orthorhombic LaTaN2O (Fmmm)
functional: DFT-PBEsol
CBM effective mass: 0.34 m_e

monoclinic Hf3ZrC3N (Cm), O_N (next to 3 Hf and 3 Zr), 1 in 6
functional: SevenNet-0 (machine-learned potential)
substitution energy: -1.80 eV

MgAu2Bi (P4/mmm), (110) surface, 9.7 Å film
functional: hybrid DFT (HSE06)
electron work function: 4.09 eV

YbOs2Si2 (I4/mmm), Ga substituting for Si, 1 in 10
functional: DFT (r2SCAN)
lattice constant a: 4.175 angstrom
lattice parameter c: 9.653 angstrom
average distance from the dopant site to its 5 nearest neighbors: 2.485 angstrom
relative change in volume per atom: 0.670 %